Computed values

TaN(001)/monoclinic HfO₂(001)/TaN(001), Hf atom (bonded to 4 O at 1.94 to 2.16 Å and 1 N at 2.02 Å; 2.0 Å from the defect's centre; 2.9 Å into the monoclinic HfO2(001) from the electrode's outer plane) at an O vacancy (2.0 Å into the monoclinic HfO2(001) from the electrode's outer plane) in a stack
functional: r²SCAN ΔSCF
remark: atoms' shifts narrowly missed their lab check; one small model of the interface; the stack has a lower, rebuilt form; atoms move off their sites; a final state screened by an electron from the metal, up to 1 eV under the poorly screened one; the oxide's binding energies are probably too high
Hf 4f binding energy relative to gas-phase HfF₄ (solid referenced to the Fermi level, gas to the vacuum level): -8.95 eV